DFT results

We ran DFT-PBEsol on wurtzite GaN with Be on 16.7% of the cation sites and Zr on 16.7% of the cation sites (stress-free, one quasi-random Ga32Be8Zr8N48 cell) (remark: not checked against measurements) and found that its static dielectric tensor component ε_11 = ε_22 at constant strain (3 ∥ c) is 12.10 and its c-axis static dielectric constant, strain-clamped is 17.40.
When the polar dissociation of an isolated BiI₃ molecule to BiI₂⁺ and I⁻ by electron impact is calculated with PBE0-D3(BJ)//ωB97X-D3(BJ) (remark: not checked against measurements), the thermodynamic threshold (T = 0 K) is 6.71 eV.